formula  symmetry  theory  theoretical band gap [eV]
Cs2NaSc3Hf2S10  Cm, No. 8  HSE06  2.59